We ran r²SCAN on the (100) Sr5CaZn6 surface in Cmmm (film 8.0 angstroms in thickness) and found that its electron work function is 2.77 eV.
We ran r²SCAN on Ni replacing Rh (Ni_Rh) in SrRh2O6 in P-31m (1 in every 6 substituted) (remark: doubtful) and found that its near-Fermi-level density of states (DOS, window half-width ≈ 0.4 eV) is 0.379 states/eV per atom, its electron spin polarization in an energy window around EF is 0.91 %, its total spin magnetic moment of the cell is 0.998 Bohr magnetons and its largest local spin magnetic moment μ_spin is 0.828 Bohr magnetons.
We ran SOGGA on a (10-10)-oriented slab of KCoCl3 (about 12 Å thick, orientation given in the ordered crystal's axes, with rubidium in place of the outermost potassium) and found that its near-Fermi-level density of states (DOS, window half-width ≈ 0.2 eV) is 0.851 states/eV per atom, its electron spin polarization in an energy window around EF is -94.93 % and its largest local spin magnetic moment μ_spin is 2.430 Bohr magnetons.
When Hg replacing Cd (Hg_Cd) in wurtz-stannite Cu2CdSiSe4 (1 in every 4 substituted) is calculated with PET-MAD-S 1.6 (machine-learned potential), the energy of substitution is 1.00 eV.
When Mg4GaSn5 in P4/mmm is calculated with PBEsol, the volume is 23.1 Å³/atom.
When Cd replacing Cu (Cd_Cu) in Pt2CuS4 in P2/m (1 in every 4 substituted) is calculated with HSE06, the energy of substitution is 0.27 eV.
When a neutral Y vacancy (V_Y) in LaYRu4 in F-43m (supercell size: 24 atoms) is calculated with rev-vdW-DF2, the near-Fermi-level density of states (DOS, window half-width ≈ 0.4 eV) is 1.292 states/eV per atom.
We ran PBEsol on Na2Li2ZrS3O in Cm and found that its directionally averaged hole effective mass (harmonic mean) is 0.760 m_e.
When the (001) surface of Al2O3 in P21/c (5.0 Å film) is calculated with HSE12s, the calculated direct band gap is 5.941 eV. When bulk Al2O3 (sapphire, R-3c) is measured, the band gap is 9.0 eV.
When a neutral In vacancy (site 2 of 2) in PtPd12In3 in P4/mmm (32-atom cell, from the pure elements) is calculated with r2SCAN+D3(BJ)-ATM+SOC (remark: doubtful: it includes the strain energy of another functional's geometry), the formation energy is 3.73 eV.
When a neutral Hf vacancy (V_Hf) (next to 5 Hf, 1 Nb and 8 Zn) in Hf4NbZn5 in P4/mmm (supercell size: 40 atoms) is calculated with PBEsol, the near-Fermi-level density of states (DOS, window half-width ≈ 0.4 eV) is 0.634 states/eV per atom.
When the (101) Sc4IrBi2 surface in I4/mcm (film 12.3 angstroms in thickness) is calculated with r2SCAN+rVV10+SOC, the near-Fermi-level density of states (DOS, window half-width ≈ 0.2 eV) is 0.577 states/eV per atom.
We ran r²SCAN on the (101) HfTa4Nb5 surface in P4/mmm (film 6.4 angstroms in thickness) and found that its calculated Eg is 0.00 eV.
When Ag substituting for Au in Ni2AuIn in P4/mmm (1 in 8) is calculated with PBEsol, the energy of substitution is 0.46 eV.
When the (110) surface of CrMn2Ga in P4/mmm (8.0 Å film) is calculated with r²SCAN (remark: doubtful), the near-Fermi-level density of states (DOS, window half-width ≈ 0.2 eV) is 0.688 states/eV per atom, the electron spin polarization in an energy window around EF is -29.66 % and the largest local spin magnetic moment μ_spin is 3.993 Bohr magnetons.
We ran r²SCAN on the (100) TaCo3 surface in I4/mmm (film 3.6 angstroms in thickness) and found that its near-Fermi-level density of states (DOS, window half-width ≈ 0.2 eV) is 0.903 states/eV per atom, its electron spin polarization in an energy window around EF is -42.62 % and its largest local spin magnetic moment μ_spin is 1.713 Bohr magnetons.